Simulation summary

| crystal | symmetry | case | method | remark | result |
|---|---|---|---|---|---|
| Fe5VTi4 | P4/mmm, tetragonal | - | DFT-r2SCAN | doubtful | mean density of states in a window of roughly ±0.2 eV centred on EF 0.640 states/eV per atom; spin polarization around the Fermi energy 3.58 %; maximum local spin moment 2.224 Bohr magnetons |
| Al2Rh3W | - | film, in (101) orientation,, ~11 Å thick ({301} of the parent tetragonal lattice), outermost Al replaced by Co | DFT-r2SCAN | - | mean density of states in a window of roughly ±0.2 eV centred on EF 0.465 states/eV per atom; spin polarization around the Fermi energy -0.53 %; maximum local spin moment 2.320 Bohr magnetons |
| Ni3Co | P-6m2, hexagonal | (11-20) surface plane, t_film = 3.7 Å | HSEsol | doubtful: the cells may be in different spin or electronic states, so their differences needn't come from the stated change | mean density of states in a window of roughly ±0.2 eV centred on EF 0.204 states/eV per atom; spin polarization around the Fermi energy 20.05 %; maximum local spin moment 2.258 Bohr magnetons |
| Mg3RhPt2In3 | P-62m | - | DFT-r2SCAN | - | mean density of states in a window of roughly ±0.2 eV centred on EF 0.463 states/eV per atom |
| Ba2SrPd | Immm | - | DFT-HSE06 | - | mean density of states in a window of roughly ±0.2 eV centred on EF 0.518 states/eV per atom |
| Zn3NiY | P21/m, monoclinic | (010) surface plane, t_film = 4.0 Å | DFT-r2SCAN | - | mean density of states in a window of roughly ±0.2 eV centred on EF 0.527 states/eV per atom |
| SrSc4Zn5 | - | (110) film, about 7 Å thick (on the ordered crystal's own axes) | DFT-HSE06 | - | mean density of states in a window of roughly ±0.2 eV centred on EF 0.590 states/eV per atom |
| CrV7 | I4/mmm, tetragonal | (100) surface plane, t_film = 6.2 Å | DFT-r2SCAN | - | mean density of states in a window of roughly ±0.2 eV centred on EF 1.462 states/eV per atom |